Computed values

When Ga2PSb in R3m is calculated with PBEsol, the DOS(E$_F$) is 0.029 states/eV per atom.
We ran PBEsol on Ag$_4$AuNiSn$_2$ in P$\bar{4}$m2 (at the lattice parameters of Ag$_4$CuNiSn$_2$) (remark: doubtful) and found that its DOS(E$_F$) is 0.397 states/eV per atom.